Simulation summary

compound & theory & remark & Rh–O internuclear separation for the new bond in the first-listed product [Å] & BO_Mayer(Rh–O) of the new bond in product 1 & first product's Hirshfeld charge on rhodium [e] \\
\hline
reaction of RhF$_6$ with CH$_3$OH to form Rh(CH$_3$O)F$_5$ and HF in the gas phase & ωB97X-D3(BJ) & spin-contaminated; a ground state's spin is unsure & 2.04 & 0.51 & 0.89 \\